CaAuZn2 (Cmcm)
functional: r2SCAN meta-GGA
elastic constant (C11): 113 GPa
elastic constant (C12): 49.0 GPa
elastic constant (C13): 67.6 GPa
elastic constant (C22): 113 GPa
elastic constant (C23): 50.5 GPa
elastic constant (C33): 81.2 GPa

tantalum dioxide (I4<sub>1</sub>/amd, No. 141)
functional: r2SCAN meta-GGA
elastic constant (C11): 723 GPa
elastic constant (C12): 93.3 GPa
elastic constant (C13): 48.1 GPa
elastic constant (C33): 309 GPa
elastic constant (C44): 46.8 GPa
elastic constant (C66): 78.6 GPa

Mg<sub>2</sub>ZrZn (P4mm, No. 99)
functional: r2SCAN meta-GGA
elastic constant (C11): 106 GPa
elastic constant (C12): 40.2 GPa
elastic constant (C13): 43.5 GPa
elastic constant (C33): 85.7 GPa
elastic constant (C44): 65.0 GPa
elastic constant (C66): 33.6 GPa

Hf<sub>3</sub>Ti<sub>2</sub>Al<sub>4</sub> (C2/m, No. 12)
functional: r2SCAN meta-GGA
elastic constant (C11): 175 GPa
elastic constant (C12): 96.9 GPa
elastic constant (C13): 64.1 GPa
elastic constant (C22): 203 GPa
elastic constant (C23): 67.7 GPa
elastic constant (C33): 228 GPa